{"formula": "amorphous Ga2O3", "case": "Ga atom (bonded to 6 O; 2.61 Å from the defect) at interstitial H (charge -1; as a hydroxyl; nearest metals Ga at 2.4 Å, Ga at 2.6 Å, Ga at 2.8 Å, Ga at 2.8 Å and Ga at 2.9 Å)", "xc": "HSE06 on r²SCAN geometries", "remark": "such values missed their lab check; a learned potential made the glass; metals trap two of the electrons", "gallium-71 quadrupolar coupling C_Q [MHz]": 13.0}
{"formula": "amorphous In-Ga-Zn-O (In:Ga:Zn = 2:1:3)", "case": "O atom (neighbours Ga at 1.91 Å (which has 4 O), Zn at 2.02 Å (4 O), Zn at 2.07 Å (4 O), In at 2.21 Å (6 O)), defect-free, quenched sample 3, 1 eV broadening, energy scale calibrated to ZnO's measured peak", "xc": "r²SCAN with half a core hole", "remark": "such values missed their lab check; a learned potential made the glass", "photon energy at which the O K-edge absorption cross section first reaches 0.25 Mb [eV]": 532.39, "O K-edge XAS centroid (528–548 eV) [eV]": 538.64, "photon energy of the 1st of 3 absorption maxima at the oxygen K edge [eV]": 534.5, "energy of the 2nd of 3 peaks in the O K-edge XANES [eV]": 536.7, "oxygen K-edge NEXAFS peak position (3rd peak out of 3) [eV]": 538.3}
{"formula": "V/W(100) (single adatom)", "xc": "r²SCAN+rVV10", "remark": "this method missed its lab check on metal adatoms; the program warned about an electronic state; the slab's magnetism may be an artefact", "atomic adsorption energy with respect to the isolated atom (negative means binding) [eV]": -5.070}
{"formula": "4H-SiC(0001), with one OH on each top Si atom", "case": "reaction O-H* + TiCl4 → O-TiCl3* + HCl (first ligand exchange), 0.98 nm² cell", "xc": "HSE06-D3(BJ)//r²SCAN+rVV10", "remark": "r2SCAN+rVV10 missed its lab check on barriers; a higher saddle may lie on the way; on the hexagonally stacked one of this polytype's two terraces", "E_act (adsorbed reactants → TS) [eV]": 0.80, "barrier height measured from the separated reactants [eV]": 0.28, "backward activation energy from the adsorbed product complex [eV]": 1.06, "overall energy barrier including desorption (largest rise from any state to a subsequent one) [eV]": 0.80}